Simulation summary

## Ag2HgSiTe2Se2 in C2, As_Te defect
the study of a defect (r2SCAN+rVV10, against HSE06's band edges) results
defect formation energy at mid-gap under the most favorable growth conditions: 0.47 eV

## BiIn2GaS6 in P21/m, interstitial Be
the study of a defect in DD-RSH-CAM (with r2SCAN+rVV10's lattice and size correction) results
DD-RSH-CAM donor ionization energy: 0.95 eV
min(ET − EV, EC − ET) for the deepest defect level in DD-RSH-CAM: 0.95 eV

## TiNb2C2(11-1) surface in C2/c
the study of adsorption in HSE06 (starting from r2SCAN's structures) results
HSE06 adsorption energy of Cl: -2.92 eV

## AgCd2AlSe4(101) surface in I-42m
r2SCAN results
remark: may be polar
γ_surf: 0.6 J/m^2

## BaNiIr2 in R3m
r2SCAN results
remark: the magnetic order is undecided
net magnetization: 0.0 μ_B/atom

## Sc5O6(001) surface in C2/m
r2SCAN results
γ_surf: 1.5 J/m^2

## Sc4TaN5 in P6_3/mmc
r2SCAN+rVV10 results
formation enthalpy: -2.1 eV/atom

## Hf2BN in Cmcm, dilute Ge dopant
r2SCAN results
E_sol(Ge_N): 1.45 eV
heat of solution of germanium on the nitrogen sublattice at the solubility limit: 3.27 eV
volume change per Ge atom substituting for N: 17.1 Å3

## Ca3Mg7Sn4 in C2/m
r2SCAN results
density ρ: 3.52 g/cm^3
formation energy with respect to competing phases: 52 meV atom⁻¹
E_coh: 2.66 eV/atom
DOS(EF): 0.31 per eV per atom

## Zr3Ga3C5 in P63/mmc
r2SCAN results
formation enthalpy: -0.4 eV/atom

## BaNb7O9 in P4/mmm, interstitial S
r2SCAN results
interstitial sulfur binding energy: -1.74 eV
relaxation volume Ω_rel of an interstitial sulfur atom: 18.4 Å3
change in total cell magnetisation on addition of one sulfur atom: 0.36 Bohr magnetons

## Ca3PdAs2 in Pnma
the study of doping limits (r2SCAN+rVV10, against HSE06's band edges) results
n-type doping limit below the CBM: -0.28 eV
p-type dopability limit above the valence band edge: -0.89 eV
minimum of the electron and hole doping limits: -0.89 eV

## TlTbTe2 in R-3m
r2SCAN+rVV10 results
shear modulus of elasticity: 22 GPa
Young's modulus: 55 GPa

## ZrGeSb in P4/nmm
RPA on RPBE's orbitals, for r2SCAN's lowest face results
surface energy γ (RPA): 1.10 J/m^2

## BaTi3Nb4O17 in Cmcm, Li_i defect
r2SCAN results
remark: may include the filling of a band
interstitial lithium binding energy: 1.32 eV
single-Li insertion potential: 1.32 V

## Y3Co4 in Immm
r2SCAN results
formation enthalpy: -0.1 eV/atom